Simulation summary

Compound, Space group, Case, Method, Computed smallest direct gap [eV]
AsBa, P-6m2, on the lattice of BaSb, AK13, 1.665